According to GGA-PBEsol, SnSc2Se2Te2 in Imm2 has an effective mass of electrons of 0.47 m0. At the GGA-PBEsol level, Cd2SbPO6 in Cmcm shows an effective mass of electrons of 0.78 m0. According to HSE12, rhombohedral BiBr3 (bismuth bromide) in R-3, no. 148 has an effective mass of electrons of 0.71 m0. At the r2SCAN+rVV10 level, triclinic C6H10Cl4N4Pt in P-1, no. 2 (0.5 GPa) shows an effective mass of electrons of 2.59 m0. According to LDA, baddeleyite-type HfO2 (biaxially strained by -2.25% in the (001) plane) has an effective mass of electrons of 1.21 m0. According to AM05, trigonal SrHfP2O8 in P-3, no. 147 has an effective mass of electrons of 0.65 m0. According to TASK, SnHgZn2S4 in I-42m (-3% biaxial strain in the (001) plane) (remark: doubtful) has an effective mass of electrons of 0.73 m0. According to GGA-PBEsol, monoclinic AgFeBr2I2 in C2, no. 5 has an effective mass of electrons of 3.18 m0.